First-principles data

Compound & Theory & Remark & Thermochemical threshold at 0 K [eV] \\
\hline
gas-phase dissociative electron attachment e⁻ + TiCl3(OiPr) → TiCl3⁻ + OiPr & B2GP-PLYP-D3(BJ)//ωB97X-D3(BJ) & not checked against measurements & 2.45 \\
gas-phase dissociative ionization e⁻ + WOF4(NHMe2) → WOF4⁺ + HNMe2 + 2 e⁻ & r2SCAN-D4//ωB97X-D3(BJ) & not checked against measurements & 13.74 \\